We ran PET-MAD-S 1.6 (machine-learned potential) on ordered InAs0.4P0.6 (R3m) and found that its enthalpy of formation is -0.37 eV/atom.
We ran LDA on MgBiS2I (C2/m) and found that its V/N is 24.7 Å³/atom.